Calculated properties

Crystal, Space group, Case, Method, Remark, A_iso(¹⁷⁷Hf) [MHz], Axial hyperfine constant b of hafnium-177 with A∥ = a + 2b [MHz]
baddeleyite-type HfO2, -, "As_{Hf}, charge -2, spin 1/2, about C1 symmetry, nucleus: Hf with 7 O at 1.96 to 2.27 Å, 3.29 Å from the atom with the most spin", PBEsol on HSE06 geometries, this charge is never the stable one; the isotropic part lacks core polarization, 6.38, 0.91
HfSiO4, I41/amd, "vacancy of Hf, charge -3, spin 1/2, about Cs symmetry, nucleus: Hf with 8 O at 1.96 to 2.36 Å, 2.35 Å from the atom with the most spin", DD-PBE0 on HSE06 geometries, this charge is never the stable one; the isotropic part lacks core polarization, -12.5, -0.53
HfZrO4, #7, "H_{i}-F_{O} complex, polar orthorhombic phase, Hf and Zr in alternate (001) planes, charge +1, spin 1/2, on the O site with 1 Hf and 2 Zr at a mean 2.11 Å, about C1 symmetry, nucleus: Hf with 7 O at 2.05 to 2.24 Å, 3.4 Å from the atom with the most spin", HSE06, hardly checked against measurements for such a metal; this charge is never the stable one; the isotropic part lacks core polarization, 26.5, -0.83